LDA run on ScFeCl6 (R3) finished: VRH shear modulus G = 12.38 GPa, Young's modulus (Voigt–Reuss–Hill average) = 31.30 GPa, c11 = 50.92 GPa, c12 = 18.54 GPa, c13 = 7.96 GPa, c33 = 34.65 GPa
r2SCAN run on BiCuSeO (P4/nmm, No. 129) finished: cell volume per atom = 17 Å3/atom
PBE run on rutile GeO2 (P42/mnm), (100) surface, 6.6 Å film finished: ionisation energy = 8.3 eV
r2SCAN+rVV10 run on Sn₂GeSe₆ (C2/m, No. 12), 2D sheet, 2L finished: ionisation energy = 6.1 eV
PBEsol run on ordered Ta₀.₅Nb₀.₅C (11-20) surface (P-6m2, No. 187), 7.6 Å slab finished: surface energy = 2.7 J m⁻²
PBE run on EuCo₂Al₉ (P6/mmm, No. 191), neutral Co vacancy (V_Co), 24-atom host supercell finished: mean outward displacement of first-shell atoms from the defect site = -0.009 Å, max. displacement of host atoms = 0.137 Å
PBEsol run on MoN₂ (molybdenum dinitride) (P6₃/mmc, No. 194), Nb dopant on a Mo site (Nb_Mo), on 1 of 8 sublattice sites finished: a = 2.903 Å, lattice parameter c = 7.733 Å, doped-site bond distance d_avg, averaged over the 6 nearest neighbours = 2.107 Å, ΔV/V (per-atom volumes) = 0.994 %
r2SCAN+D3(BJ) run on Sn₂Si₃CGe₄ (010) surface (Cm, No. 8), 3.9 Å slab finished: calculated band-gap energy = 0.8 eV
PBE run on ordered Sn₀.₇₅Ge₀.₂₅O₂ (Cmmm, No. 65) finished: a = 6.677 Å, unit-cell parameter b = 6.706 Å, lattice parameter c = 6.313 Å
HSEsol run on HfTiO4 (P21212), (010) surface, 10.2 Å film finished: calculated smallest direct gap = 4.472 eV
PBE run on CrGeTe2, (10-10) film, about 11 Å thick (on the ordered crystal's own axes), with S for the outermost Te finished: vacuum work function = 4.6 eV
r2SCAN+D4 run on CdI2-type magnesium bromide, Te dopant on a Br site (Te_Br), -0.5% biaxial strain in the (0001) plane, 1/18 doping (remark: doubtful: it includes the strain energy of another functional's geometry) finished: substitution energy E_sub = 3.5 eV
LAK run on 2H-BaCoO3 (P63/mmc) finished: calculated band-gap energy = 0.0 eV
WC run on PbSe, (001) film, about 9 Å thick, with Ge for the outermost Pb finished: calculated smallest direct gap = 0.605 eV
LDA run on GeSb₂Te₄ (GST124) (R3m, No. 160), 2D sheet, 1 layer thick (remark: doubtful) finished: E_vac − E_CBM = 5.0 eV
PBEsol run on SnGe₂ (10-11) surface (P-3m1, No. 164), H-terminated 10.5 Å slab finished: near-Fermi-level density of states (DOS, window half-width ≈ 0.2 eV) = 0.041 states/eV per atom
r2SCAN run on NiFe, (101) film, about 10 Å thick ({111} on the underlying cubic axes), with Ru for the outermost Fe finished: vacuum work function = 5.2 eV
optB88-vdW run on Au4In4Sn3Sb (Pm) (remark: doubtful: it includes the strain energy of another functional's geometry) finished: formation enthalpy = -0.1 eV atom⁻¹
PBE run on RuNi, slab model of the (110) surface, ~9 Å slab cut parallel to {100} of the cubic parent structure, with Fe occupying the outermost Ru sites finished: magnetic moment per atom = 0.8 μB/atom
optB88-vdW run on BiSbSeTe₂ (R3m, No. 160), 2D sheet, 2L (remark: doubtful) finished: ionisation energy = 4.8 eV
PBEsol run on In₅GaTeSe₅, 2D sheet (remark: doubtful) finished: ionisation energy = 5.6 eV
PBEsol run on Ti₆CN₅ (P-1, No. 2), O dopant on a N site (O_N) (site 1 of 3), on 1 of 10 sublattice sites finished: near-Fermi-level density of states (DOS, window half-width ≈ 0.4 eV) = 0.392 states/eV per atom
PBE run on Mg₂CdHg₂S₅ (I-4m2, No. 119) finished: me* = 0.14 m_e
PBEsol run on Be₃PBi (Pmm2, No. 25) finished: near-Fermi-level density of states (DOS, window half-width ≈ 0.4 eV) = 0.172 states/eV per atom